Computed values

crystal; symmetry; system; method; remark; result
TiSnSe4; P-3m1; Hf incorporated on the Sn sublattice, 1 of 8 replaced; r²SCANh+SOC; -; "calculated largest gap near EF 0.360 eV; calculated energy gap between occupied and unoccupied states 0.360 eV"
K2MgGeS4; C2; -; SevenNet-l3i5 (machine-learned potential); -; wavenumber of the lowest-lying optical phonon at the Brillouin zone centre (negative if imaginary) 57.70 cm⁻¹
FeCoNi3 (001) surface; Cmcm; thickness t = 3.5 Å; HISS; -; calculated band-gap energy 0.00 eV
Zr2TiSe6; P-3m1; V substituting for Zr, 1 in 8; HSE06+D3(BJ); doubtful: the k-mesh, or the interpolation on it, may be too coarse; calculated energy gap between occupied and unoccupied states 0.098 eV
RbK3Au2Sb2; Pm; neutral Au vacancy, 32 atoms per supercell, pure elements as reference; PBEsol; doubtful; ΔEf 1.13 eV
La5YAg4; P4/mmm; -; SevenNet-0 (machine-learned potential); -; ΔHf -0.20 eV per atom
Gd2ZnO4; C2/m; neutral Zn vacancy, 28 atoms per supercell, pure elements as reference; MACE-MPA-0 (machine-learned potential); -; ΔEf 3.46 eV
Mg8Au3Sn2; Cmmm; (010) surface, 13.7 Å film; optB88-vdW; -; work function Φ 4.45 eV